Simulation summary

Cr3W (P4/mmm), neutral B interstitial defect, 32-atom simulation cell, W-rich chemical potentials
functional: GGA-PBEsol
E_form: 0.79 eV

Ge2IrLaSi (I4mm), neutral Ir-on-La antisite defect, pure-element reservoirs, 25-atom supercell
functional: rev-vdW-DF2
remark: doubtful: it includes the strain energy of another functional's geometry
E_form: 5.26 eV